Calculated properties

trigonal Ga2Al2N3As in P3m1, #156, under uniaxial strain of -1% in the [11-20] direction by PBE+D4 → density of states within about 0.2 eV of the Fermi level 0.192 states/eV per atom, energy relative to the unstrained cell 0.674 meV/atom, uniaxial stress, positive in tension -1.518 GPa
Mg3Sn in Pm-3m by PBE → density of states within about 0.2 eV of the Fermi level 0.407 states/eV per atom
tetragonal Fe5Co4Pd in P4/mmm, #123 by r2SCAN → density of states within about 0.2 eV of the Fermi level 0.315 states/eV per atom, spin polarisation near the Fermi level -22.35 %, largest spin moment on one atom 3.281 μB
tetragonal Ta2Co in I4/mcm, #140, -1% biaxial strain parallel to (001) by PBE → density of states within about 0.2 eV of the Fermi level 0.857 states/eV per atom, energy relative to the unstrained cell 4.260 meV/atom, mean in-plane stress, positive in tension -4.324 GPa
Mo in Fm-3m by r2SCAN → density of states within about 0.2 eV of the Fermi level 1.156 states/eV per atom, mean Fermi velocity 5.639 10⁵ m/s
monoclinic Na6ZnSn2 in C2/m, #12 by PBE → density of states within about 0.2 eV of the Fermi level 0.121 states/eV per atom
tetragonal TeO2Se in P4/mmm, #123, at the lattice parameters of WO2Se by SCAN → density of states within about 0.2 eV of the Fermi level 0.665 states/eV per atom, mean Fermi velocity 3.359 10⁵ m/s
hexagonal Sc2Mn2N3Cl3 in P-6m2, #187 by r2SCAN → density of states within about 0.2 eV of the Fermi level 0.139 states/eV per atom, spin polarisation near the Fermi level 39.52 %, largest spin moment on one atom 3.751 μB
hexagonal TaNb4N5 in P-6m2, #187, under uniaxial strain of +1% in the [11-20] direction by PBEsol (remark: doubtful) → density of states within about 0.2 eV of the Fermi level 0.100 states/eV per atom
tetragonal RuCoAl2 in P4/mmm, #123, -2.4% biaxial strain parallel to (001) by LDA → density of states within about 0.2 eV of the Fermi level 0.532 states/eV per atom, mean Fermi velocity 4.123 10⁵ m/s, energy relative to the unstrained cell 14.60 meV/atom, mean in-plane stress, positive in tension -8.840 GPa
rhombohedral AgCu2Al in R-3m, #166 by optB88-vdW → density of states within about 0.2 eV of the Fermi level 0.273 states/eV per atom
δ-WN, +1.5% biaxial strain parallel to (0001) by r2SCAN → density of states within about 0.2 eV of the Fermi level 0.483 states/eV per atom, mean Fermi velocity 7.294 10⁵ m/s, energy relative to the unstrained cell 8.842 meV/atom, mean in-plane stress, positive in tension 9.527 GPa
hexagonal TiAs in P6_3/mmc, #194 by r²SCAN+rVV10 → density of states within about 0.2 eV of the Fermi level 0.468 states/eV per atom
orthorhombic MgW in Cmmm, #65, -0.75% biaxial strain parallel to (001) by SCAN → density of states within about 0.2 eV of the Fermi level 0.519 states/eV per atom, mean Fermi velocity 5.469 10⁵ m/s, energy relative to the unstrained cell 2.567 meV/atom, mean in-plane stress, positive in tension -3.330 GPa
Ti2GaB in P63/mmc, on the lattice of Ti2GaC by PBE → density of states within about 0.2 eV of the Fermi level 0.665 states/eV per atom
α-MoSi2 in I4/mmm, +2% biaxial strain in the (110) plane by PBE → density of states within about 0.2 eV of the Fermi level 0.098 states/eV per atom, energy relative to the unstrained cell 16.45 meV/atom, mean in-plane stress, positive in tension 9.396 GPa
monoclinic Hf2ZrTiN4 in Cm, #8, +3% biaxial strain parallel to (010) by PBEsol → density of states within about 0.2 eV of the Fermi level 0.356 states/eV per atom, mean in-plane stress, positive in tension 14.80 GPa
tetragonal Pb2FeNbO6 in P4/mmm, #123 by WC → density of states within about 0.2 eV of the Fermi level 0.303 states/eV per atom, spin polarisation near the Fermi level -43.42 %, largest spin moment on one atom 3.295 μB [measured: PbFe0.5Nb0.5O3 (alloy, rhombohedral perovskite, R3): ordered moment = 2.55 μB (polycrystal, for Fe, 4.2 K, neutron diffraction)]
orthorhombic InAlBi2 in Pmmm, #47 by PBE → density of states within about 0.2 eV of the Fermi level 0.445 states/eV per atom, mean Fermi velocity 9.698 10⁵ m/s
MoSi2-type TaNi2, P = 15 GPa by PBE → density of states within about 0.2 eV of the Fermi level 0.431 states/eV per atom, mean Fermi velocity 4.263 10⁵ m/s
TiTa2NbC4 in P2/m, +1.6% uniaxial strain along [010] by PBEsol+SOC → density of states within about 0.2 eV of the Fermi level 0.338 states/eV per atom
α-Sn in Fd-3m, at 3 GPa by LDA → density of states within about 0.2 eV of the Fermi level 0.074 states/eV per atom
monoclinic W3Ru in P2/m, #10, sheared by +2.4% between the [010] and [100] axes by PBE → density of states within about 0.2 eV of the Fermi level 0.876 states/eV per atom, mean Fermi velocity 4.390 10⁵ m/s, energy relative to the unstrained cell 3.073 meV/atom, shear stress 2.685 GPa
tr6-CaSi2 by vdW-DF → density of states within about 0.2 eV of the Fermi level 0.144 states/eV per atom
tetragonal FeCo3 in P4/mmm, #123 by PBE → density of states within about 0.2 eV of the Fermi level 1.045 states/eV per atom, mean Fermi velocity 3.207 10⁵ m/s, spin polarisation near the Fermi level -59.07 %, largest spin moment on one atom 2.412 μB
eta2-AlCu in C2/m, #12 by LDA → density of states within about 0.2 eV of the Fermi level 0.199 states/eV per atom
HfSnSe4 in R-3m by LDA → density of states within about 0.2 eV of the Fermi level 0.355 states/eV per atom
TaNb3 in Fm-3m by r2SCAN → density of states within about 0.2 eV of the Fermi level 1.417 states/eV per atom, mean Fermi velocity 5.457 10⁵ m/s
PdAuSn8 in C222 by LDA (remark: doubtful) → density of states within about 0.2 eV of the Fermi level 0.447 states/eV per atom
CdHgO2 in P4/mmm by PBE → density of states within about 0.2 eV of the Fermi level 0.170 states/eV per atom, mean Fermi velocity 3.449 10⁵ m/s
orthorhombic WHfO4 in Cmmm, #65, -1.2% biaxial strain parallel to (001) by LDA → density of states within about 0.2 eV of the Fermi level 0.761 states/eV per atom
orthorhombic Ti2Ta2Ru5Al in Amm2, #38, uniaxially strained by +2% along [001], zero transverse strain by PBEsol (remark: doubtful) → density of states within about 0.2 eV of the Fermi level 0.363 states/eV per atom